{"compound": "triclinic NaBH₃", "space_group": "P1̄", "system": "neutral B interstitial (Bᵢ), 60-atom simulation cell", "method": "DFT-HSE06", "largest shift of a host atom [Å]": 1.894}
{"compound": "Ga3Al2N2P3", "space_group": "I-4m2", "system": "neutral Ga interstitial, 50-atom cell", "method": "DFT-r2SCAN", "largest shift of a host atom [Å]": 1.685}
{"compound": "tetragonal WFeO₄Cl", "space_group": "P4/nmm", "system": "neutral Cl interstitial (Clᵢ), 28-atom simulation cell", "method": "r²SCAN+rVV10", "remark": "not the ground state", "largest shift of a host atom [Å]": 0.815}
{"compound": "SrCu2Al3", "space_group": "Cmcm", "system": "neutral Cu interstitial, 24-atom cell", "method": "DFT-r2SCAN", "largest shift of a host atom [Å]": 0.491}